Calculated properties

| Crystal | Space group | Functional | Average volume per atom [Å^3/atom] |
|---|---|---|---|
| Y12BiTa3O28 | P2 | r2SCANh | 13 |
| Mg11GeTe8Se4 | P1 | HSEsol | 31 |
| PrNiSn3 | I4mm | r2SCAN | 24 |
| Sc2Os | I4/mmm | r2SCAN | 20 |
| Li2Ni2Mo3O12 | C2/c | r2SCAN+U | 13 |
| Cd3SiAs2S2 | P-4m2 | r2SCAN | 25 |
| ScCoSi2 | Cmcm | r2SCAN | 14 |
| Ag7Mo4O16 | R-3m | r2SCAN | 15 |